DFT (r2SCAN) gives the barium calcium germanide BaCaGe (P4/nmm) (at 600 K) a phonon thermal conductivity in the a direction inside one 100 nm grain of 0.92 W/(m·K), a single-grain lattice thermal conductivity κl (b axis, 100 nm grain) of 0.92 W/(m·K) and an intragrain lattice thermal conductivity along c for a grain size of 100 nm of 0.45 W/(m·K).
DFT (r2SCAN) predicts that layered perovskite BaLa2In2O7 (at 300 K) has a phonon thermal conductivity in the a direction inside one 100 nm grain of 2.0 W/(m·K), a single-grain lattice thermal conductivity κl (b axis, 100 nm grain) of 2.0 W/(m·K) and an intragrain lattice thermal conductivity along c for a grain size of 100 nm of 1.6 W/(m·K).
DFT (r2SCAN) predicts that the strontium calcium rhodium oxide Sr2CaRhO6 (P2_1/c) (at 300 K) has a phonon thermal conductivity in the a direction inside one 100 nm grain of 1.8 W/(m·K), a single-grain lattice thermal conductivity κl (b axis, 100 nm grain) of 1.8 W/(m·K) and an intragrain lattice thermal conductivity along c for a grain size of 100 nm of 2.0 W/(m·K).
r2SCAN+U predicts that the hafnium molybdenum oxide Hf2MoO6 (P-1) (at 300 K) has a phonon thermal conductivity in the a direction inside one 100 nm grain of 15 W/(m·K), a single-grain lattice thermal conductivity κl (b axis, 100 nm grain) of 8.3 W/(m·K) and an intragrain lattice thermal conductivity along c for a grain size of 100 nm of 9.4 W/(m·K).